Computed values

transition-state theory on optB88-vdW//r2SCAN+rVV10 run on bare a-HfO2, reaction Mo(PhEt)2 → Mo(PhEt)* + PhEt (Mo(PhEt)2 = bis(ethylbenzene)molybdenum), surface cell area 1.19 nm², p = 10 Pa (remark: r2SCAN+rVV10 missed its lab check on sticking probabilities; a higher saddle may lie on the way; a lower path may exist; an unconfirmed saddle; an upper limit; one patch of a glass that a learned potential made) finished: log10 of the reactive sticking coefficient at 250 °C = -7.8
transition-state theory on r2SCAN+rVV10 run on amorphous SiO2 with 4.1 OH per nm², reaction O-[C10H23Si]* + HfCl4 → O-HfCl3* + [C10H23Si]Cl at a full inhibitor layer of (dimethylamino)dimethyl(octyl)silane (bound by SiMe2(nOct)(NMe2) + H* → SiC10H23* + C2H7N; 2.8 per nm²), 1.45 nm² cell, gas at 10 Pa (remark: not checked against measurements; an unconfirmed saddle; one patch of a glass that a learned potential made; the slab has a lower form; with estimated vibrations) finished: log10 of the forward prefactor in s⁻¹ at 250 °C, with the adsorbed state as the initial state = 11.6, log10(k/s⁻¹) from the adsorbed state at 250 °C = -9.1
rev-vdW-DF2//r2SCAN+rVV10 run on clean Cu(111), reaction AlHMe2 → AlMe2* + H* (AlHMe2 = hydridodimethylaluminium) at a full inhibitor layer of butanethiol (bound by BuSH → C4H9S* + ½ H2; 6.1 per nm²), slab cell with a surface area of 1.48 nm² (remark: not checked against measurements) finished: ΔE_rxn (separated reactants → adsorbed products) = 0.81 eV
transition-state theory on optB88-vdW//r2SCAN+rVV10 run on amorphous Si3N4 with 4.3 NH2 and 4.3 NH per 100 Å² of surface, reaction [C9H21NO3Si]H* + Ru(EtCp)2 → [C9H21NO3Si]Ru(EtCp)* + EtCpH (Ru(EtCp)2 = bis(ethylcyclopentadienyl)ruthenium) at a full inhibitor layer of (3-aminopropyl)triethoxysilane (bound by APTES → SiC9H22NO3* + H*; 1.7 per nm²), less one molecule per cell,, surface cell area 1.16 nm², p = 10 Pa (remark: not checked against measurements; its edge-sharing tetrahedra may be unusually reactive; one patch of a glass that a learned potential made; the slab has a lower form; with estimated vibrations) finished: log10 of the net rate per site in s⁻¹ at 150 °C, ignoring competing reactions = -24.2, log10 of the net rate per site in s⁻¹ at 250 °C, ignoring competing reactions = -17.7, log10 of the net rate per site in s⁻¹ at 350 °C, ignoring competing reactions = -14.9
transition-state theory on r2SCAN+rVV10 run on Ge(100)-(2×1):H with one H per dimer atom, reaction Ge-H* + SiCl4 → Ge-Cl* + SiHCl3, surface cell area 1.28 nm², p = 10 Pa (remark: this method missed its lab check on sticking probabilities) finished: log10 of the net rate per site in s⁻¹ at 150 °C, ignoring competing reactions = -14.4, log10 of the net rate per site in s⁻¹ at 250 °C, ignoring competing reactions = -11.5, log10 of the net rate per site in s⁻¹ at 350 °C, ignoring competing reactions = -9.6, log10 of the net rate per site in s⁻¹ at 450 °C, ignoring competing reactions = -8.2
r2SCAN+rVV10 run on bare W(110), (tert-butylimido)tris(dimethylamido)tantalum adsorbed on a full inhibitor layer of butanethiol (bound by BuSH → C4H9S* + ½ H2; 6.1 per nm²), 1.48 nm² cell finished: d(Ta_mol···H_inh), shortest = 3.37 Å, z(Ta, precursor) − z(top heavy atom, undisturbed layer) = 4.3 Å, Q_Bader(adsorbate) = 0.01 e
rev-vdW-DF2//r2SCAN+rVV10 run on clean Mo(110), reaction Mo(CO)6 → Mo(CO)5* + CO* at a full inhibitor layer of 3-hexyne (bound by hexyne → C6H9* + ½ H2; 3.3 per nm²), slab cell with a surface area of 1.54 nm² (remark: not checked against measurements) finished: ΔE_rxn (separated reactants → adsorbed products) = -0.56 eV
transition-state theory on rev-vdW-DF2//r2SCAN+rVV10 run on clean Ru(0001), reaction CoCp2 → C10H9Co* + H* (by C-H scission; CoCp2 = bis(cyclopentadienyl)cobalt) at a full inhibitor layer of (dimethylamino)trimethylsilane (bound by SiMe3(NMe2) → SiC5H14N* + ½ H2; 1.9 per nm²), less one molecule per cell,, surface cell area 1.57 nm², p = 10 Pa (remark: not checked against measurements; an unconfirmed saddle; with estimated vibrations) finished: Arrhenius activation energy of the surface reaction starting from the adsorbed state at 250 °C = 0.26 eV, log10(k/s⁻¹) from the adsorbed state at 250 °C = 10.6, decadic logarithm of the reverse reaction rate constant, k in s⁻¹, at 250 °C = 6.6, log10 of the reactive sticking coefficient at 250 °C = 0.0